Computed values

harmonic transition-state theory on r2SCAN+rVV10//rev-vdW-DF2 gives the decomposition of adsorbed BH2OCH(CH2N(CH3)2)(CH3) to adsorbed 1-dimethylamino-2-propoxide and adsorbed BH2 on Cu(111) (dmap: 1-dimethylamino-2-propoxide) (remark: the same calculation in rev-vdW-DF2 missed its lab check on barriers) a log10 of the forward rate constant in s⁻¹ (200 °C) of 1.7, a log10 of the forward rate constant in s⁻¹ (300 °C) of 3.7, a log10 of the forward rate constant in s⁻¹ (400 °C) of 5.0, a log10 of the backward rate constant in s⁻¹ (300 °C, per site at unit coverages) of 8.7 and a log10 of the reaction probability per collision from the gas (300 °C) of -4.3. harmonic transition-state theory on RPBE//rev-vdW-DF2 gives Al(C2H5)2F(ads) → Al(C2H5)2(ads) + F(ads) on RhAl(110) with mixed Al/Rh termination a log10 of the forward rate constant in s⁻¹ (200 °C) of 7.3, a log10 of the forward rate constant in s⁻¹ (300 °C) of 8.6, a log10 of the forward rate constant in s⁻¹ (400 °C) of 9.6, a log10 of the backward rate constant in s⁻¹ (300 °C, per site at unit coverages) of 13.1 and a log10 of the reaction probability per collision from the gas (300 °C) of -5.3. harmonic transition-state theory on RPBE//rev-vdW-DF2 predicts that the reaction SiF3N(CH3)2* → SiF2N(CH3)2* + F* on Si-terminated tetragonal WSi2(112) (remark: the saddle has no imaginary mode on a rigid slab; the reactant is unbound in this method, so this means little) has a log10 of the forward rate constant in s⁻¹ (200 °C) of 4.1, a log10 of the forward rate constant in s⁻¹ (300 °C) of 5.4 and a log10 of the forward rate constant in s⁻¹ (400 °C) of 6.4. harmonic transition-state theory on RPBE//rev-vdW-DF2 predicts that the decomposition of surface-bound CH3C(C)CH3 to surface-bound CH3C(C)CH2 and hydrogen adatom on Rh(111) has a log10 of the forward rate constant in s⁻¹ (200 °C) of 4.8, a log10 of the forward rate constant in s⁻¹ (300 °C) of 6.2, a log10 of the forward rate constant in s⁻¹ (400 °C) of 7.2 and a log10 of the backward rate constant in s⁻¹ (300 °C, per site at unit coverages) of 7.4.